outward diffusion of H at the Rh(111) surface, the most weakly bound atom of an adsorbed layer of 10.6 H atoms/nm² (6 per cell), with the others left on the surface, from its most stable site 2.15 to 4.3 Å deep to that up to 2.15 Å deep, no tunneling
functional: BEEF-vdW + harmonic transition-state theory on rescaled rev-vdW-DF2 geometries and vibrations
remark: not checked against measurements
lg(k/s⁻¹) at 200 °C: 7.7
lg(k/s⁻¹) at 300 °C: 8.6
lg(k/s⁻¹) at 400 °C: 9.2

NH2-terminated α-cristobalite SiO2(101) (4.9 NH2/nm²), band of the N-H stretch of NH2 bonded to Hf and Si (the higher in wavenumber of 2 such; one mode per cell) at the reacting site after the step N-H* + HfCl4 → N-HfCl3* + HCl, 1.6 nm² surface cell
functional: PBEsol
remark: not checked against measurements; one of several forms of this termination; the product may have lower forms; rough, from few k-points
integrated IR absorption intensity per cell, summed over both in-plane polarisations: 36 km/mol

surface reaction SiH2Cl2_ads → SiHCl2_ads + H_ads on single-crystal W(110)
functional: harmonic transition-state theory on RPBE//rev-vdW-DF2
remark: it probably has a faster way to split
log10 of the forward rate coefficient in s⁻¹ at 200 °C: 12.9
log10 of the forward rate coefficient in s⁻¹ at 300 °C: 12.9
log10 of the forward rate coefficient in s⁻¹ at 400 °C: 13.0
log₁₀(k_−1/s⁻¹), reverse step, per site with θ = 1 for each reacting adsorbate, T = 300 °C: 10.6
log10 of the reactive sticking coefficient at 300 °C: 0.0

isolated neutral He–Hf atom pair, lowest-energy electronic solution found, vs. two non-interacting atoms
functional: scalar-relativistic LDA
remark: not checked against measurements
potential energy of interaction with the atoms 0.1 Å apart: 8957.9 eV
potential energy of interaction with the atoms 0.125 Å apart: 6135.7 eV
potential energy of interaction with the atoms 0.15 Å apart: 4400.3 eV
potential energy of interaction with the atoms 0.2 Å apart: 2448.2 eV
potential energy of interaction with the atoms 0.25 Å apart: 1479.7 eV
potential energy of interaction with the atoms 0.3 Å apart: 959.9 eV

Si3N4(0001) (β phase, OH: 6.0 nm⁻², NH: 6.0 nm⁻²), F atom (in HF, which has no bond to the surface; bonded to H; donating an H bond to O) of reacted F2 (split into HF (with H from the slab, with no bond to the surface) and F (on N)), adsorbate coverage of 0.67 per nm²
functional: PBEsol ΔSCF on r2SCAN+rVV10 geometries
remark: its lab check passed, but had no case like this; the surface is metastable, as it has a lower form; other products may be lower
F 1s XPS binding energy referred to the vacuum level of the surface before adsorption and calibrated to a single measured peak: 691.61 eV

In-Ga-Zn oxide (amorphous, 1:4:1 metal atomic ratio), O atom (neighbours Ga at 1.82 Å (which has 3 O), Zn at 1.94 Å (4 O), In at 2.14 Å (6 O); 2.84 Å from the defect) at an O vacancy (charge +1; the missing O was bonded to 3 Ga; nearest metals Ga at 1.7 Å, Ga at 2.0 Å, Ga at 2.1 Å, Ga at 2.8 Å and Ga at 3.4 Å)
functional: r2SCAN
remark: a learned potential made the glass; this form is never the stable one in HSE06
spin-up minus spin-down s-electron count in the atomic PAW sphere: 0.006 electrons
p contribution to the atom's net spin in its projector augmented-wave (PAW) sphere: 0.049 electrons

clean (111) surface of copper, reaction Hf(OtBu)4 → Hf(OtBu)3* + OtBu* (Hf(OtBu)4 = tetrakis(tert-butoxo)hafnium) at a full inhibitor layer of acetylacetone (enol) (bound by Hacac → C5H7O2* + ½ H2; 2.7 per nm²), surface cell area 1.48 nm², p = 10 Pa
functional: transition-state theory on optB88-vdW//r2SCAN+rVV10
remark: not checked against measurements; an unconfirmed saddle; the inhibitors move aside, over an unknown barrier; with estimated vibrations
log10 of the rate constant from the adsorbed state in s⁻¹ at 250 °C: -4.0

wurtzite AlN in P63mc, interstitial N next to interstitial N, charge -2, atom: Al with 5 N at 1.77 to 2.15 Å, 1.8 Å from the defect
functional: r2SCAN
ground-state Bader charge of Al: 2.41 e
shift in the QTAIM atomic charge of Al from its value in the defect-free crystal: 0.01 e

clean NiSi(010) surface (indexed in Pnma with b as the shortest axis), surface Si atom (bonded to 5 Ni and Si, and to N of the adsorbate; 1.6 Å below the adsorbate-free surface's top heavy atom) beside reacted NF3 (split into N (on Ni and Si) and 3 × F (on Si)), adsorbate coverage of 0.89 per nm²
functional: RPBE ΔSCF on r2SCAN+rVV10 geometries
remark: its lab check passed, but had no case like this; the thin slab distorts; the surface is metastable, as it has a lower form; other products may be lower
Si 2p3/2 core-level binding energy (CLBE, Fermi-level reference, aligned to one measured peak): 99.90 eV
silicon 2p3/2 core-electron binding energy shift (ΔCEBE) from the same level in the substrate: 0.23 eV

the reaction IrCl3* + SiCl3* → IrCl2* + SiCl4* on Si-terminated IrSi(011) (axes b < a < c)
functional: harmonic transition-state theory on optB88-vdW//rev-vdW-DF2
remark: the same calculation in rev-vdW-DF2 missed its lab check on barriers; a bond is so stretched that an adsorbate may be little more than its pieces; the barrier may be far too high, as the path may not begin at the reactant's lowest pose; the path may not begin at the reactant's pose; further bonds break past the saddle
200 °C forward rate constant per site at unit coverages, log10(k/s⁻¹): -2.7
300 °C forward rate constant per site at unit coverages, log10(k/s⁻¹): -0.1
400 °C forward rate constant per site at unit coverages, log10(k/s⁻¹): 1.7

unsupported 5-cation-layer (111) slab cleaved from ferroelectric o-Hf0.5Zr0.5O2 (Pca21), polar axis c, Hf and Zr in alternate planes, at +1.5% biaxial strain, with 1 × (OH⁻ added on the positive face and H⁺ added on the negative face) per 47 Å² cell
functional: r2SCAN+rVV10
remark: not checked against measurements
mean bond distance to the cations for 2-coordinate OH on the positively polarised face: 2.29 Å
mean q_Bader of OH bound to 2 cations (P+ surface): -0.69 e

amorphous InGaZnO4, O atom (bonded to 1 In, 1 Ga and 2 Zn at 1.87 to 2.12 Å), defect-free, quenched sample 6
functional: LAK on r2SCAN geometries
remark: such values missed their lab check; a learned potential made the glass
¹⁷O C_Q: 3.20 MHz

interstitial O in amorphous Ga2O3, at a site where it rests at charge 0 as a peroxide ion, with O bonded to Ga at 2.14 Å, Ga at 2.16 Å, and O bonded to Ga at 1.84 Å
functional: HSE06
remark: a learned potential made the glass; not checked against measurements, and a related check on crystals missed; one site in one model
charge-state transition level (2−/0) referenced to the VBM: 1.93 eV

initially clean NiAl(110) after adsorption of 26.0 H atoms per nm², 0.92 nm² supercell
functional: r2SCAN+rVV10
remark: a rebuilt layer, which a real surface needn't reach; this method missed its lab check on level shifts
vacuum level relative to the Fermi level: 4.62 eV
work function change relative to the unmodified surface: -0.25 eV

amorphous In-Ga-Zn oxide (In:Ga:Zn = 3:1:2), O atom (bonded to 3 In and 1 Zn; 3.99 Å from the defect) at interstitial H (charge +1; as a hydroxyl; nearest metals Zn at 2.4 Å, In at 2.5 Å, Ga at 2.6 Å, Ga at 2.9 Å and In at 2.9 Å)
functional: HSE06 on r2SCAN geometries
remark: such values missed their lab check; a learned potential made the glass; includes a lasting rearrangement of the glass
¹⁷O C_Q: -1.81 MHz

NH/fluorinated α-Al2O3(0001) (15.3 bridging F nm⁻²), non-dissociative adsorption, θ = 0.73 nm⁻²
functional: HSE06-D3//r2SCAN+rVV10
remark: not checked against measurements; at best metastable, as a reacted form is lower in r2SCAN+rVV10
adsorption energy (negative if bound): -0.11 eV

hydroxyl-covered monoclinic HfO2(-111) with OH densities of 2.3 nm⁻² (terminal) and 2.3 nm⁻² (bridging), C atom (in C5HF6O2; bonded to H and 2 C) of reacted hexafluoroacetylacetone (enol) (split into C5HF6O2 (on Hf) and H (on O)), adsorbate coverage of 0.76 per nm²
functional: PBEsol ΔSCF on r2SCAN+rVV10 geometries
remark: not checked against measurements; other products may be lower
ΔBE(C 1s) vs. C bonded to H and 2 C in Hhfac(g): -1.71 eV

In-Ga-Zn oxide (amorphous, 1:1:2 metal atomic ratio), Zn atom (neighbours O at 1.97, 1.98 and 2.01 Å; nearest metal Zn at 2.74 Å; 1.86 Å from the defect) with the most spin in its sphere at an O vacancy (charge +1; the missing O was bonded to 1 In, 1 Ga and 2 Zn; nearest metals Zn at 1.9 Å, Zn at 1.9 Å, In at 2.2 Å, Ga at 2.9 Å and Ga at 3.6 Å)
functional: LAK on r2SCAN geometries
remark: a learned potential made the glass; it may ionize in a larger cell; this form is never the stable one in HSE06
spin-up minus spin-down s-electron count in the atomic PAW sphere: 0.056 electrons
p contribution to the atom's net spin in its projector augmented-wave (PAW) sphere: 0.052 electrons
spin-up minus spin-down d occupation in the atom's PAW sphere: 0.005 electrons

V3B4 in Immm, relaxed using the r2SCAN functional, a the shortest axis and c the longest
functional: PBEsol + Boltzmann transport with a constant mean free path
remark: the same calculation in r2SCAN missed its lab check
weak-field ordinary Hall coefficient at 295 K with the magnetic field along the a axis: -2.33 ×10⁻¹⁰ m³/C
ordinary RH (B ∥ b, B → 0, 295 K): -0.618 ×10⁻¹⁰ m³/C
RH (ordinary, B → 0, B ∥ c, T = 295 K, negative if electron-like): -1.32 ×10⁻¹⁰ m³/C
orientation-averaged normal Hall coefficient at 295 K (low field, negative for n-type conduction): -1.42 ×10⁻¹⁰ m³/C

amorphous In-Ga oxide (In:Ga = 3:1), In atom (neighbours O at 2.03, 2.08, 2.11, 2.12 and 2.31 Å; nearest metal In at 3.19 Å; 2.42 Å from the defect) at an O vacancy (charge +2; the missing O was bonded to 4 In; nearest metals In at 2.4 Å, In at 2.5 Å, In at 2.6 Å, In at 3.1 Å and In at 3.2 Å)
functional: r2SCAN
remark: not checked against measurements; a learned potential made the glass; includes a lasting rearrangement of the glass; without the cell's charged background, about 0.2 eV higher per unit of positive charge; with the core hole its sign may differ
initial-state In 1s core-level shift (CLS) from the mean In binding energy in the defect-free film: -0.06 eV
initial-state chemical shift of the In 1s XPS binding energy from the same atom's defect-free value: 0.47 eV

atomic N on the Si-terminated tetragonal MoSi2(112) surface, 1.2 nitrogen atoms per square nanometre, energetically most favourable site
functional: rev-vdW-DF2
lowest of the three N normal-mode frequencies in a rigid host: 335 cm-1
N vibrational frequency (second highest of three modes, frozen lattice): 507 cm-1
wavenumber ν̃ of the highest of three localised nitrogen vibrations in a static lattice: 771 cm-1

c-Si, Ta at a substitutional site, charge 0, spin 1/2, about D2d symmetry, nucleus: Si with 4 Si at 2.35 to 2.36 Å, 7.71 Å from the atom with the most spin, mean of 8 alike
functional: HSE06
remark: the isotropic part lacks core polarization
²⁹Si A-tensor principal component of least magnitude: -1.47 MHz
middle principal silicon-29 HFC value by magnitude: -1.64 MHz
²⁹Si A-tensor eigenvalue of greatest magnitude: -1.77 MHz

breaking in water of the silicon–oxygen bond of Si(OH)2F-OSiH3, a cluster mimicking SiO2, by NH2OH binding through its own oxygen, 3 additional explicit waters, etchant concentration 1 mol/L, associative mechanism, alternative to the lowest-energy path located
functional: DLPNO-CCSD(T)/CBS//B3LYP-D4 plus ωB97M-V/SMD solvation
remark: this method missed its lab check
ΔG‡ at 25 °C (maximum rise in G from the reactants or any prior minimum): 89.1 kJ/mol

Er-doped wurtzite GaN with Er on 50% of cation sites, relaxed lattice parameters and positions (zero stress), one Ga24Er24N48 SQS, no configurational averaging
functional: HSE06
remark: not checked against measurements
piezoelectric coupling coefficient kt^2: 20.0 %